Computed values

## octafluorocyclobutane adsorbed on Ge(100)-(2×1), with one H on each dimer atom, undissociated, 0.78 molecules/nm²
r2SCAN+rVV10 results
remark: not checked against measurements
E_ads (negative for stable adsorption): -0.31 eV

## In-Ga-Zn oxide (amorphous, 10:1:1 metal atomic ratio), In atom (bonded to 5 O at 1.97 to 2.37 Å), pristine, quenched model 5
r2SCAN with semicore states results
remark: such values missed their lab check, which had only other elements; a learned potential made the glass
C_Q(¹¹⁵In): -389 MHz

## a-Ga-Zn-O (cation ratio Ga:Zn = 5:1), O atom (bonded to 3 Ga and 1 Zn; to 3 Ga without the defect; 2.70 Å from the defect) at an O vacancy holding one H (charge -1; as H on metal; the missing O was bonded to 2 Ga and 1 Zn; nearest metals Ga at 1.4 Å, Ga at 1.8 Å, Zn at 2.8 Å, Ga at 3.2 Å and Ga at 3.3 Å)
r2SCAN results
remark: such values missed their lab check; a learned potential made the glass; metals trap two of the electrons
NQCC C_Q for ¹⁷O: -2.18 MHz
electric field gradient asymmetry parameter: 0.30

## clean Cu2O(111) surface, surface Cu atom (bonded to O, and to Cl of the adsorbate; 0.7 Å below the adsorbate-free surface's top heavy atom) beside reacted SiHCl3 (split into Cl2HSi (on Cu and O) and Cl (on Cu)), surface coverage 0.81 nm⁻²
r2SCAN ΔSCF on r2SCAN+rVV10 geometries results
remark: its lab check passed, but had no case like this; another termination may be more stable; the surface is metastable, as it has a lower form; includes a rearrangement of the slab; other products may be lower; less sure for a transition metal in a compound
Cu 2p3/2 binding energy shift relative to the substrate peak: 0.32 eV
initial-state contribution to the substrate-referenced copper 2p3/2 binding-energy shift: 0.14 eV
Cu 2p3/2 XPS shift due to final-state effects, measured from the substrate's own peak: 0.18 eV

## hydroxylated α-quartz SiO2(0001) (9.7 geminal OH/nm²), N atom (in C6H20AlN3; bonded to H, 2 C and Al; donating an H bond to O; N-C 1.48 to 1.49 Å, N-Al 1.98 Å) of reacted Al(NMe2)3 (turned into C6H20AlN3 (with H2 from the slab, on O)), surface coverage 0.70 nm⁻²
r2SCAN ΔSCF on r2SCAN+rVV10 geometries results
remark: not checked against measurements; other products may be lower
N 1s core-electron binding energy shift (ΔCEBE) from N bonded to 2 C and Al in an isolated Al(NMe2)3 molecule: 3.68 eV
initial-state part of the N 1s shift (relative to N bonded to 2 C and Al in gaseous Al(NMe2)3): 3.98 eV
final-state (screening) part of the N 1s shift (relative to N bonded to 2 C and Al in gaseous Al(NMe2)3): -0.30 eV

## reaction Ru(MeCp)2* → Ru(cyclo[C(CH2)CHCHCHCH])(MeCp)* + H* on Ru(0001) precovered with 1.3 (MeCp) per nm², simulation cell of 1.59 nm² in the surface plane
RPBE//rev-vdW-DF2 results
remark: any barrier to entering the layer is left out
transition-state level on the energy profile, with the gas-phase reactant as zero: 1.73 eV

## InSb (F-43m) with Si on 6.25% of the Sb sites (9.0×10²⁰ cm⁻³), periodic array of neutral dopants, at the undoped r2SCAN+rVV10 lattice, no spin-orbit coupling
LAK on r2SCAN geometries results
remark: not checked against measurements
carrier group velocity at the Fermi surface divided by that of the pristine host band, corrected for the array's zone folding: 0.99
unfolded spectral weight at the Fermi level: 98 %
projection of the band onto Si atoms at the Fermi surface: 3.4 %
replaced-atom character of the undoped band at the Fermi surface: 4.9 %

## HfS2 (P-3m1) with 11.1% of the Hf sites occupied by V (1.7×10²¹ cm⁻³), layered bulk, neutral dopants in a periodic supercell, undoped r2SCAN+rVV10 lattice parameters, without SOC
HSE06 on r2SCAN+rVV10 geometries results
remark: not checked against measurements
theoretical mean energy of the minority-spin in-gap impurity band above the valence band maximum: 1.74 eV
theoretical lower edge of the minority-spin impurity band in the gap relative to the VBM: 1.65 eV
theoretical energy from the top of the valence band to the top of the minority-spin impurity band within the bandgap: 1.87 eV
filling fraction of the minority-spin dopant-induced band in the bandgap: 0.0 %
degree of localisation on V of the minority-spin impurity band in the gap: 52 %
contribution of the atoms neighboring V to the minority-spin in-gap impurity band: 8 %

## initially clean asymmetric-dimer Si(100)-p(2×2) with Br added to a coverage of 8.5 × 10¹⁴ atoms/cm², recoil ejection of SiBr3 from the surface, individual trajectory after a 2.623 eV surface-normal kick toward the vacuum on SiBr3 as a whole, linked to the slab by 1 Si–Si bond, its Si located 1.48 Å below the uppermost atom, 1.18 nm² cell at 0 K
r2SCAN molecular dynamics results
remark: may be off, as the trajectory didn't conserve energy well
max. displacement in the slab as the SiBr3 group gets clear: 1.14 angstrom

## bare Ta(110) surface, Mo atom (bonded to 4 Ta of the surface) of reacted MoCl5 (split into Mo (on Ta) and 5 × Cl (on Ta)), surface coverage 0.81 nm⁻²
r2SCAN+rVV10 results
remark: other products may be lower
shortest Mo(adsorbate)–Ta(surface) bond length: 2.43 angstrom
distance from Mo to the farthest surface Ta atom bonded to it: 2.76 angstrom
height along the surface normal, measured from the adsorbate-free slab's topmost heavy atom: 1.7 angstrom

## Rh(CO)2(ads) on O-precovered Rh(111) with an O areal density of 9.9 × 10^14 cm⁻², simulation cell of 1.01 nm² in the surface plane
rev-vdW-DF2 results
remark: this method missed its lab check on clean surfaces; a ligand is bound by another atom than usual; the search may have missed a lower arrangement of the layer
adsorption energy relative to that on the clean surface (positive = destabilized): 1.05 eV

## atomic Ag on a single PtS2 sheet (1T polytype, isolated adatom)
transition-state theory on PBEsol with r2SCAN+rVV10's prefactor results
remark: the same calculation in r2SCAN+rVV10 missed its lab check on barriers
jump rate per path along the easiest diffusion direction at 25 °C: 8e+08 s⁻¹
jump rate per path along the easiest diffusion direction at 100 °C: 3.6e+09 s⁻¹
jump rate per path along the easiest diffusion direction at 250 °C: 2e+10 s⁻¹
jump rate per path along the easiest diffusion direction at 400 °C: 5.2e+10 s⁻¹

## adsorbed CO on bare Au(111), undissociated, 0.86 molecules/nm²
r2SCAN+rVV10 results
remark: the real surface's reconstruction is left out
shortest C-Au bond length between adsorbate and surface: 2.00 angstrom
largest adsorption-induced change in C-O bond length: 0.006 angstrom

## fluorinated (-111) facet of m-HfO2 (θ_F = 18.3 nm⁻²), surface Hf atom (bonded to 3 O and 4 F, and to F of the adsorbate; 2.1 Å below the adsorbate-free surface's top heavy atom) beside intact adsorbed XeF2, surface coverage 0.76 nm⁻²
PBEsol ΔSCF on r2SCAN+rVV10 geometries results
remark: its lab check passed, but had no case like this; the surface is metastable, as it has a lower form; a bond of the surface opens; less sure for a transition metal in a compound
Hf 4f7/2 binding energy shift relative to the substrate peak: 1.00 eV

## 4H-SiC, Sc_Si–Ti_Si center, 4H polytype, charge 0, spin 1/2, on the quasi-cubic site of Si and the quasi-cubic site of Si, about C1 symmetry, nucleus: Ti with 4 C at 1.93 to 2.02 Å, part of the defect, 5.13 Å from the atom with the most spin
PBEsol on HSE06 geometries results
net spin within the atom's Voronoi cell: 0.000 electrons

## perovskite (BaTiO3)_8 containing 1 Ti-site In and 1 O-site F, zero-stress geometry in P1, lowest-energy atomic arrangement found, axes chosen so that a_pc ≤ b_pc ≤ c_pc
r2SCAN+rVV10 results
remark: this method missed its lab check; the cell is polar, so this may be a frozen ferroelectric's response
soft-mode frequency along the a axis: 218 cm⁻¹
frequency of the soft mode polarized along b: 167 cm⁻¹
soft-mode frequency ω_s in the c direction: 163 cm⁻¹
a-axis soft-mode contribution normalized to the a-axis ionic dielectric constant: 0.51
Δε_soft/ε_ion along b: 0.16
fractional soft-mode contribution to ε_ion along c: 0.15